DFT results

According to r2SCAN+D3(BJ), trigonal B2C8HgN8 [P-3m1] has an E_f of 0.32 eV/atom.
At the PBEsol level, a neutral Ta vacancy (site 1 of 2) in HfTa4VC4 [P2/m] (30-atom cell, from the pure elements) (remark: doubtful: it relaxed to a cell whose proportions differ from the given one's by over 8%) shows an energy of formation of 5.63 eV.
At the PET-OMat-S (machine-learned potential) level, neutral cobalt on the nickel site (next to 4 Co and 8 Ni) in tetragonal CoNi3Pt [I4mm] (25 atoms per supercell, pure elements as reference) shows an energy of formation of -0.07 eV.
According to HSEsol, triclinic MoN7Ti4Zr2 [P-1] has a DOS within ~0.4 eV of EF of 0.350 states/eV per atom.
At the SOGGA level, P substituting for N in a sheet of HfNAt (1 in 8) (remark: doubtful) shows an IP of 4.93 eV.
According to PBEsol, a neutral missing antimony atom (site 2 of 4) in triclinic Ga6InSb7 [P1] (periodic cell with 28 atoms) has a calculated occupied-unoccupied gap of 0.000 eV.
According to LDA, the (100) surface of MnFe2Ni3 [P4/nmm] (5.2 Å film) has a magnetic moment of 1.78 μB/atom.
According to r2SCAN, Mn4Co3Ni [Fmm2] has an atomic volume of 10.1 A^3/atom.
According to r2SCAN, a (100) slab of tetragonal IrMgZn2 [I-4m2] (5.6 Å thin film) has an average nearest-neighbor distance of 2.602 Å, a film thickness t from the outermost nuclear positions of 4.343 Å and a shortest nearest-neighbor distance of 2.546 Å.
At the r2SCAN level, a neutral Ga vacancy (site 6 of 6) in InGa3Sb4 [R3m] (48-atom cell, from the pure elements) shows an energy of formation of 2.14 eV.
At the r2SCAN-L level, a film with its surfaces parallel to the (101) planes of AgTi (thickness of about 14 Å, with substitution of the outermost Ag by Au) shows a workfunction of 4.29 eV.
At the HSE06 level, a (100) slab of monoclinic Al2O6SrTi [C2/c] (7.8 Å thin film) shows a calculated minimum vertical band gap of 6.147 eV.
According to HSE06, a (11-20) slab of hexagonal CSScY [P6_3mc] (3.5 Å thin film) has an average nearest-neighbor distance of 2.236 Å, a film thickness t from the outermost nuclear positions of 2.212 Å and a shortest nearest-neighbor distance of 2.071 Å.
According to r2SCAN, hydrogen replacing oxygen in rhombohedral GaLaO3 [R-3c] (1 of 18 replaced) has a substitutional energy of 5.99 eV.
According to r2SCAN, Ta5Fe [P4/mmm] has a magnetic moment of 0.09 μB/atom.
At the LDA level, a (111) slab of cubic Ni3Sb [Pm-3m] (8.5 Å thin film) shows a DOS within ~0.2 eV of EF of 0.734 states/eV per atom.